amorphous InGaZnO4 with a low mass density of 4.75 g cm⁻³, O atom (bonded to 2 In and 1 Ga; 3.17 Å from the defect) at an O vacancy holding one H (charge +1; as H on metal; the missing O was bonded to 1 In, 2 Ga and 1 Zn; nearest metals Ga at 1.9 Å, Ga at 2.2 Å, In at 2.3 Å, Zn at 2.5 Å and Ga at 3.0 Å) by HSE06 on r2SCAN geometries (remark: such values missed their lab check; a learned potential made the glass) -> quadrupole coupling C_Q of ¹⁷O 6.60 MHz
α-cristobalite SiO2(101) slab terminated by 2.4 Me3SiO and 2.4 OH groups per nm² of surface, C atom (in C6H10; bonded to 2 C, and to Si of the surface) of reacted 3-hexyne (turned into C7H13 (with CH3 from the slab, on Si)), adsorption density 0.61 nm⁻² by r2SCAN ΔSCF on r2SCAN+rVV10 geometries (remark: not checked against measurements; one of several forms of this termination; other products may be lower) -> core-level C 1s binding-energy shift (relative to C bonded to 2 C in gaseous hexyne) -1.61 eV, initial-state part of the C 1s shift (relative to C bonded to 2 C in gaseous hexyne) -0.26 eV, final-state (screening) part of the C 1s shift (relative to C bonded to 2 C in gaseous hexyne) -1.35 eV